DFT results

At the RPBE level, Ir1 Ru2 in P-3m1 (remark: doubtful: it includes the strain energy of another functional's geometry) shows an energy of formation of 0.0 eV per atom. At the DFT (PBEsol) level, Ca2 Sb1 Sn1 in Amm2 (+2.4% biaxial strain parallel to (010)) (remark: doubtful) shows an energy relative to the unstrained cell of 7.537 meV/atom. At the PW91 level, Co2 In1 Ni1 in Cmmm shows a net moment of 0.7 μB per atom. According to DFT (PBEsol), 3C-SiC in F-43m (-1.5% biaxial strain in the (110) plane) has a calculated smallest direct gap of 4.270 eV. In experiments on unstrained SiC (cubic, F-43m), the smallest direct gap is 6.0 eV (300 K). According to PBE+U, CaYFe4O7 in C2 has a volume of 13 Å³ per atom. At the DFT (r2SCAN) level, Hf1 Se8 Zr3 in P1 shows a hole mass (harmonic mean over directions) of 0.366 m_e. At the HSE06@PBE level, K1 Li1 O6 Ta2 in R3 (at 1.5 gigapascals) shows a calculated smallest direct gap of 4.507 eV. At the MACE-MPA-0 (machine-learned potential) level, Ga1 In3 Pt2 in P-4m2 shows an energy of formation of -0.5 eV per atom.